In5PAs4 in Imm2, (1 0 0) slab, 8.6 Å slab | MS0 | ionization energy: 5.11 eV
potassium tribromide in P-1, (1 1 0) slab, 10.9 Å slab | DFT-PBEsol | ionization energy: 6.47 eV
Ga2SiS in I-42d, (1 1 0) slab, 7.8 Å slab | r²SCAN+D3(BJ)-ATM | ionization energy: 5.32 eV
AuO in I41/a, (110) surface, 9.6 Å film | DFT-r2SCAN | ionization energy: 6.37 eV
InBiTe2 in R-3m, (11-20) slab, 9.0 Å slab | v2-sregTM | ionization energy: 4.21 eV
Pb2CdSn2S5 in R-3m, (11-20) surface, 8.1 Å film | DFT (LDA) | ionization energy: 4.81 eV
Ce2N2Se in P-3m1, (10-11) slab, 12.1 Å slab | DFT-r2SCAN | ionization energy: 2.77 eV
Pb4O2SBr2 in C2/m, sheet, 2 layers | r²SCAN+rVV10 | ionization energy: 5.67 eV
RbScTe2 in P63/mmc, (11-20) slab, 4.3 Å slab | HISS+SOC | ionization energy: 5.47 eV
InGa2As2Sb in Imm2, (1 0 0) slab, 8.4 Å slab | DFT (LDA) | ionization energy: 4.84 eV
Cu2CrS4 in P-42m, sheet, 2 layers | HISS | ionization energy: 6.26 eV
BaCaHgBi2 in Cmc21, (0 1 0) slab, 9.3 Å slab | DFT-r2SCAN | ionization energy: 2.35 eV
AuAsO3 in C2/m, (1 0 0) slab, 7.3 Å slab | HISS+SOC | ionization energy: 6.64 eV
AgH3NBr in P21/m, (0 1 0) slab, 11.8 Å slab | DFT-PBEsol | ionization energy: 5.20 eV
Cs2CuAuCl2Br4 in I4/mmm, (1 0 0) slab, 3.7 Å slab | DFT-PBEsol | ionization energy: 5.13 eV
CoTeI, sheet | DFT-PBEsol | ionization energy: 4.84 eV
In2Sb2Se3Te3 in C2/m, sheet, 2 monolayers | DFT (LDA) | ionization energy: 5.40 eV
Li5NBr2 in Immm, (010) surface, 14.9 Å film | DFT-HSE06 | ionization energy: 3.61 eV
Pb5S3Se2 in C2/m, (1 0 0) slab, 12.2 Å slab | r²SCAN+SOC | ionization energy: 5.11 eV
Zn2CdTe3 in Cmc21, (1 0 0) slab, 13.1 Å slab | DFT-HSE06 | ionization energy: 5.88 eV
Mo2SSe2Te, sheet | TASK (remark: doubtful) | ionization energy: 4.85 eV
Cd4ZnS4Te in I-4m2, (1 0 0) slab, 6.2 Å slab | DFT-PBEsol | ionization energy: 5.12 eV
fluorite-type uranium dinitride, (1 1 1) slab, 15.1 Å slab | DFT-PBEsol | ionization energy: 5.40 eV
Cs2BaI4 in C2/m, (0 1 0) slab, 10.2 Å slab | DFT-HSE06 | ionization energy: 6.39 eV